DFT results

We ran PBE0-D3(BJ) on r2SCAN+rVV10 geometries on the reaction As-Se + NH3 → As-NH2 + H-Se of one molecule with one As-Se bond in a-As2Se3 (avg. over 3 typical bond sites) (remark: the same calculation in r2SCAN+rVV10 missed its lab check on reaction energies; a learned potential made the glass; at some sites the attacked bond doesn't fully break) and found that its ΔrE relative to the infinitely separated molecule and glass, negative if exoergic is 1.12 eV.
When the dissociation of adsorbed CH3CH2I to adsorbed CH3CHI and H on Ru(0001) with 2.5 preadsorbed acetylacetonate ligands per nm² (1.59 nm² cell, acac: acetylacetonate) is calculated with rev-vdW-DF2 (remark: not checked against measurements), the surface reaction energy ΔE, each adsorbate in its own cell is 0.96 eV.
When the etch step (*Ge)(*GeH)2Ge• + ClF3(g) → (*Ge)(*GeH)2GeF + ClF2(g) (the dangling bond taking F from ClF3) on (110) surface of germanium with every outermost atom terminated by a single hydrogen atom (computational cell spanning 1.36 nm² in the surface plane) is calculated with HSE06-D3(BJ)//r2SCAN+rVV10 (remark: not checked against measurements; a structure isn't fully relaxed; other bonds change too), the ΔE_rxn with reactants and products at infinite separation is -2.75 eV and the desorption energy of the gas-phase product is 2.09 eV.
We ran HSE06-D3(BJ)//r2SCAN+rVV10 on the reaction SiH2CH3* → SiH2* + CH3* (decomposition of an adsorbed fragment; the group's CH3 moves to a surface Si atom that is two bonds from its site, and its Si atom bonds to a surface Si atom that is bonded to its site) at two neighbouring rebonded atoms at a step's foot (Si-SiH2CH3 and Si-H) on otherwise clean Si(001)-2×1 with rebonded SB steps (4.73 nm² cell) (remark: not checked against measurements; a bare dimer is flat rather than buckled in some state; its electronic state is in doubt; the steps were kept buckled, though a level form with spins is lower in some methods) and found that its ΔE_rxn is -0.79 eV and its E_rxn to the product, at the best site located is -0.91 eV.
We ran RPBE//rev-vdW-DF2 on the dissociation of SiCl2OCH3* into SiClOCH3* and Cl* on the Si-terminated HfSi(210) surface (lattice parameters b < c < a) (remark: not checked against measurements) and found that its surface reaction energy ΔE, each adsorbate in its own cell is -0.11 eV.
We ran RPBE//rev-vdW-DF2 on the reaction COOH* → CO2* + H* on Ir(100) (remark: not checked against measurements) and found that its surface reaction energy ΔE, each adsorbate in its own cell is 0.50 eV.
When CH3OH* → CH3O* + H* on Mo(110) already carrying 10.7 × 10¹⁴ O adatoms/cm² (1.12 nm² of surface per periodic cell) is calculated with rev-vdW-DF2 (remark: not checked against measurements; the layer rearranges into a lower form than its reference; the layer has a lower arrangement that the search missed), the surface reaction energy ΔE, each adsorbate in its own cell is -1.29 eV.
When the reaction Al(CH3)* → Al* + CH3* on Al/Cu-terminated θ-CuAl2(101) is calculated with rev-vdW-DF2 (remark: this method puts whole depositions too far uphill), the surface reaction energy ΔE, each adsorbate in its own cell is 0.08 eV.
We ran RPBE//rev-vdW-DF2 on the surface reaction Hf(CH3)(ads) + H(ads) → Hf(ads) + CH4(ads) on Hf/N-terminated HfN(100) (remark: this method puts whole depositions too far uphill) and found that its surface reaction energy ΔE, each adsorbate in its own cell is 0.78 eV.
When the etch step *Mo + *NH2 + HF(g) → *Mo-F + NH3(g) (HF turning NH2 into NH3; once the site has reacted with 2 HF) on β-Mo2N (001), clean surface (simulation cell with a 1.44 nm² cross-section parallel to the surface) is calculated with r2SCAN+rVV10 (remark: not checked against measurements; its electronic state is in doubt; r2SCAN+rVV10's magnetism here may be an artefact; the surface is metastable, as it has a lower form), the ΔE (separated reactants → separated products) is 0.35 eV.
When the ligand transfer F* + Sn(acac)2 → acac* + SnF(acac), which hands acac to a top Sc atom (originally bonded to 5 F) on fivefold site of ScF3(100) (simulation cell with a 1.62 nm² cross-section parallel to the surface) is calculated with r2SCAN+rVV10 (remark: not checked against measurements), the reaction energy before product desorption, relative to the separated reactants is -1.89 eV and the reaction energy from the separated reactants to the separated products, in the surface's lowest form found is -1.11 eV.
When the reaction Co(acac)2* → Co(CH3C(O)CC(CH3)O)(acac)* + H* on Co/Si-terminated CoSi2(110) (acac: acetylacetonate) is calculated with optB88-vdW//rev-vdW-DF2 (remark: this method puts whole depositions too far uphill), the surface reaction energy ΔE, each adsorbate in its own cell is 0.70 eV.
We ran RPBE//rev-vdW-DF2 on the reaction Ni(Cp)* → Ni* + (Cp)* on Al-terminated NiAl(100) (remark: this method puts whole depositions too far uphill) and found that its surface reaction energy ΔE, each adsorbate in its own cell is 0.19 eV.
When the reaction O-H* + Ga2Cl6 → O-Ga2Cl5* + HCl (first ligand exchange) on hydroxylated α-Al2O3 substrate, (0001) face, bridging OH site density 15.3 nm⁻² (cell cross-section 1.37 nm² parallel to the surface) is calculated with r2SCAN+rVV10 (remark: not checked against measurements), the reaction energy at the most stable site found, from separated reactants to separated products is -1.68 eV.
When the reaction cyclo[CH2CHCHCHCHCH]* → C6H6* + H* on Al/Ru-terminated RuAl(110) is calculated with optB88-vdW//rev-vdW-DF2 (remark: not checked against measurements), the surface reaction energy ΔE, each adsorbate in its own cell is -0.39 eV.
When SiH4* → SiH3* + H* on Si-precovered Co/Si-terminated CoSi(100) (13.7 Si/nm²) (1.17 nm² of surface per periodic cell) is calculated with optB88-vdW//rev-vdW-DF2 (remark: not checked against measurements), the surface reaction energy ΔE, each adsorbate in its own cell is -1.02 eV.
We ran optB88-vdW//rev-vdW-DF2 on the ligand dissociation Al(CH3CH(CH2)CH3)2Cl(ad) → Al(CH3CH(CH2)CH3)Cl(ad) + CH3CH(CH2)CH3(ad) on Ni2Al3(10-11) (Al-terminated) (remark: this method puts whole depositions too far uphill) and found that its surface reaction energy ΔE, each adsorbate in its own cell is -0.31 eV.
When the Rh(111) surface step H2O2(a) → OOH(a) + H(a) (1.9 MeCp/nm² preadsorbed) (1.57 nm² of surface per periodic cell) is calculated with rev-vdW-DF2 (remark: not checked against measurements; an adsorbed state may be short-lived), the surface reaction energy ΔE, each adsorbate in its own cell is -0.35 eV.
When the reaction Si(CH3)3(OCH(CH2N(CH3)2)(CH3))* → dmap* + Si(CH3)3* on Cu(111) (dmap: 1-dimethylamino-2-propoxide) is calculated with RPBE//rev-vdW-DF2 (remark: not checked against measurements), the surface reaction energy ΔE, each adsorbate in its own cell is 0.99 eV.
We ran rev-vdW-DF2//r2SCAN+rVV10 on the reaction O-Mg(C5H5)* + N2H4 → O-Mg(NHNH2)* + CpH (co-reactant's ligand exchange; following O-H* + MgCp2 → O-Mg(C5H5)* + CpH; the grafted Mg is bonded to one O and one OH of the surface) on α-cristobalite SiO2(101) surface with 4.9 single silanol groups/nm² (calculated in a cell of 1.63 square nanometers) (remark: not checked against measurements; other bonds change too) and found that its reaction energy with reactants and products at infinite separation is 0.09 eV, its ΔE (separated reactants → adsorbed products, before desorption) is -0.60 eV and its desorption energy of the gas-phase product is 0.69 eV.
When the reaction N-H* + SnCl4 → N-SnCl3* + HCl (first ligand exchange) on β-Si3N4(0001) surface with 6.0 NH2/nm² and 6.0 NH/nm² (calculated in a cell of 1.50 square nanometers) is calculated with HSE06-D3(BJ)//r2SCAN+rVV10 with a ωB97M-V cluster correction (remark: not checked against measurements), the reaction energy with reactants and products at infinite separation is 0.03 eV, the ΔE (separated reactants → adsorbed products, before desorption) is -0.03 eV and the desorption energy of the gas-phase product is 0.06 eV.
We ran rev-vdW-DF2//r2SCAN+rVV10 on the reaction SiCl4 → SiCl3* + Cl* (dissociative adsorption) on bare Co(0001) (0.84 nm² cell) (remark: not checked against measurements; other bonds change too) and found that its product energy referenced to the separated reactants is -2.00 eV.
We ran rev-vdW-DF2 on cleavage of HCHO* into CH2* + O* on a D0₂₃ ZrAl3(110) slab terminated by Al (remark: not checked against measurements) and found that its surface reaction energy ΔE, each adsorbate in its own cell is -2.00 eV.
We ran r2SCAN+rVV10//rev-vdW-DF2 on the CH3NH* → CH2NH* + H* step on the (001) face of Al/Cu-terminated η2-CuAl, indexed with b < c < a (remark: not checked against measurements) and found that its surface reaction energy ΔE, each adsorbate in its own cell is 0.47 eV.